DFT results

compound, system, functional, height of Zn above the clean surface's top atoms [Å], displacement of Zn from the lattice site [Å], distance from Zn to the nearest Ni [Å], distance from Zn to the nearest Si [Å], Bader charge of Zn [e], largest displacement of a host atom [Å]
one zinc atom incorporated on the silicon sublattice of NiSi at 5.0 Å below the Ni/Si-terminated (010) face, axes b < a < c, rev-vdW-DF2, -4.95, 0.06, 2.39, 2.66, 0.27, 0.15